Simulation summary

Formula  System  Theory  Remark  Activation energy relative to the separately adsorbed reactants [eV]
step from cyclo[C(CH$_2$CH$_3$)CH(O)CHCHCHCH]* and O* (initial state) to cyclo[C(CH$_2$CH$_2$)CH(O)CHCHCHCH]* and OH* (final state) on the Ru(10$\bar{1}$1) facet  -  RPBE//rev-vdW-DF2  -  1.77
the reaction Mo(PhMe)* + O* → Mo(cyclo[C(CH2)CHCHCHCHCH])* + OH* on Mo(110)  -  optB88-vdW//rev-vdW-DF2  the same calculation in rev-vdW-DF2 missed its lab check; the barrier may be far too high, as the path may not begin at the reactant's lowest pose  2.01
the reaction acac* + O* → CH3C(O)CC(CH3)O* + OH* on Ir(211)  acac: acetylacetonate  r²SCAN+rVV10//rev-vdW-DF2  the same calculation in rev-vdW-DF2 missed its lab check; a much lower path may exist  2.01
reaction Rh(acac)(CO)2* + O* → Rh(CO)2* + CH3C(O)2CHC(CH3)O* on Rh(111) precovered with 7.6 O per nm²  1.57 nm² cell, acac: acetylacetonate  r²SCAN+rVV10//rev-vdW-DF2  the same calculation in rev-vdW-DF2 missed its lab check on clean surfaces' barriers; the layer rearranges into a higher form than its reference, and a lower one may exist; the search may have missed a lower arrangement of the layer; the barrier may be too low, as DFT didn't follow the whole path; DFT didn't follow the whole path; the slab's lower magnetic state isn't used  2.31